Zr₂TiS₆ (C2/m, No. 12) by r2SCAN+rVV10 shifted to the HSE06 gap → refractive index at 589 nm (at 22° from a) 3.56, refractive index at 589 nm (along b) 4.15, refractive index at 589 nm (at 37° from c) 4.36